DFT results

low-density a-InGaZnO4 (ρ = 5.53 g/cm³), In atom (neighbours O at 2.04, 2.05, 2.17, 2.35 and 2.52 Å; nearest metal Zn at 3.05 Å; 2.82 Å from the defect) at an O vacancy (charge +1; the missing O was bonded to 3 In and 1 Ga; nearest metals Ga at 2.2 Å, In at 2.3 Å, In at 2.4 Å, In at 2.8 Å and In at 3.0 Å)
functional: DFT (r2SCAN)
remark: not checked against measurements; a learned potential made the glass; this method's Ga and In couplings were 30 to 70% too small in two measured radicals; the isotropic part lacks core polarization; this form is never the stable one in HSE06
isotropic ¹¹⁵In HFCC: 25.0 MHz
weakest principal hyperfine coupling to the indium-115 nucleus: 8.0 MHz
¹¹⁵In HFCC (intermediate-magnitude principal component): 12.0 MHz
principal value of A(¹¹⁵In) with the largest magnitude: 56.0 MHz